With DFT (LDA), we obtain for a Bi_In center (site 2 of 2) in ordered Sc4.5In1.5N in P-3m1, #164 (substitution level 1/6) a mean density of states in a window of roughly ±0.4 eV centred on EF of 0.855 states/eV per atom.

Calculations on the Sc-Li-Al-Ga compound Sc4Li2AlGa3 in Amm2, #38 with WC (remark: doubtful: it includes the strain energy of another functional's geometry) yield a heat of formation of -0.41 eV atom⁻¹.

With MACE-MPA-0 (machine-learned potential), we obtain for HfAu2Al in P63/mmc a c44 of 46.93 GPa, a ν (Hill average) of 0.323, a longitudinal wave velocity of the polycrystalline aggregate of 4.017 km s⁻¹, an aggregate shear-wave velocity VS of 2.056 km s⁻¹ and a θD^el of 260.2 K.

With DFT (LDA), we obtain for Al5P3As2 in C2 a hole conductivity effective mass (directional harmonic mean) of 0.298 m_0.

In the lab, Ba2SiO4 (Pnma) shows a formation enthalpy of -2284.9 kJ/mol (298 K). With DFT (LDA), we obtain for orthorhombic Ba2SiO4 in Pnma (remark: doubtful: it includes the strain energy of another functional's geometry) a heat of formation of -3.38 eV atom⁻¹.

Calculations on Zn substituting for Cd in Ra2CdBi2 in C2/c (1 in 6) with DFT (r2SCAN) yield a unit-cell edge length a of 10.66 Å, a unit cell dimension b of 15.00 Å, a c of 7.429 Å, an average distance from the impurity site to the 4 nearest atoms of 2.914 Å and an atomic volume change ΔΩ/Ω0 of -0.820 %.

With HISS, we obtain for a sheet of manganese tin sulfide (Mn2SnS6) in C2/m, #12 (2-layer stack) an EA of 5.79 eV.

Calculations on a (110)-oriented surface of tungsten titanium oxide (WTiO4) in I41md, #109 (11.9 Å thick film) with hybrid DFT (HSE06) yield a vacuum work function of 4.71 eV.

Calculations on manganese cobalt selenide (Mn3CoSe4) in P-43m, #215 with WC (remark: not the ground state) yield a mean density of states in a window of roughly ±0.4 eV centred on EF of 0.897 states/eV per atom, a spin polarization P close to the Fermi level of 3.07 %, a largest atomic spin magnetic moment of 3.741 μB, an E_MAE (easy axis > 0) of 0.000 meV atom⁻¹, a magnetocrystalline anisotropy constant K (K > 0 for an easy axis) of 0.000 MJ/m³ and an orbital contribution to the magnetic moment of the most magnetic element of 0.017 μB.

Calculations on the (11-20) surface of AuSn2Sb in R-3m (8.4 Å film) with TM yield a theoretical band gap Eg of 0.00 eV.

With revTPSS, we obtain for a (11-20)-oriented surface of ordered MgSe0.5Te0.5 in R3m, #160 (10.9 Å thick film) (remark: doubtful: it includes the strain energy of another functional's geometry) a surface energy per unit area of 0.36 J/m^2.

Calculations on a neutral V_C center (site 1 of 3) in titanium tantalum niobium carbide (TiTa3Nb2C3) in P3m1, #156 (supercell size: 36 atoms) with DFT (r2SCAN) yield a mean density of states in a window of roughly ±0.4 eV centred on EF of 0.564 states/eV per atom.

With hybrid DFT (HSE06), we obtain for the (10-10) surface of LaScNiP2 in P63mc (3.5 Å film) an EA of 2.47 eV.

Calculations on the Ba-Sr-In compound Ba3Sr2In4 in P-3m1, #164 with DFT (PBEsol) yield a theoretical band gap Eg of 0.00 eV.

With mBEEF, we obtain for a (10-10)-oriented surface of magnesium vanadium nitride (MgVN2) in R-3m, #166 (5.8 Å thick film) a magnetic moment of 0.25 Bohr magnetons per atom.

With DFT (r2SCAN), we obtain for a (100)-oriented surface of Sr-Rh-Sn compound SrRh2Sn2 in I4/mmm, #139 (4.4 Å thick film) a surface energy per unit area of 1.09 J/m^2.

Calculations on a (100)-oriented surface of RaPo3 in P4/mbm, #127 (4.1 Å thick film) with DFT (r2SCAN) yield a theoretical band gap Eg of 0.60 eV.

With DFT (r2SCAN), we obtain for a (001) film of radium gold oxide (Ra2AuO3) (film thickness ~13 Å, plane indexed on the ordered lattice, Sr replacing the outermost Ra atoms) a mean density of states in a window of roughly ±0.2 eV centred on EF of 0.068 states/eV per atom.

Calculations on Cs2CuAuCl2Br4 in I4/mmm, #139 with DFT (PBEsol) yield a theoretical lowest direct band-gap energy E_dir of 0.573 eV.

With DFT (PBEsol), we obtain for a neutral H interstitial in MgZrGe2O7 in C2 (33-atom cell) (remark: doubtful: two programs disagree under PBEsol) a largest atomic spin magnetic moment of 0.572 μB.

Calculations on a neutral Mg_Cu center in Mg-Ir-Cu compound MgIrCu2 in P4/mmm, #123 (32-atom cell, μi = μi(pure element)) with MACE-MPA-0 (machine-learned potential) yield a defect formation enthalpy ΔHf of -0.24 eV.

With SOGGA, we obtain for a Ga_Si center in iridium nickel silicide (IrNiSi) in F-43m, #216 (substitution level 1/8) a mean density of states in a window of roughly ±0.4 eV centred on EF of 0.471 states/eV per atom.

With hybrid DFT (HSE06), we obtain for Fe substituting for Cr in V3Cr in P4/mmm (1 in 8) a mean density of states in a window of roughly ±0.4 eV centred on EF of 0.932 states/eV per atom.

Calculations on a (11-20)-oriented surface of barium thallium arsenide (BaTlAs) in P3m1, #156 (11.5 Å thick film) with optB88-vdW (remark: doubtful: it includes the strain energy of another functional's geometry) yield a surface energy per unit area of 0.57 J/m^2.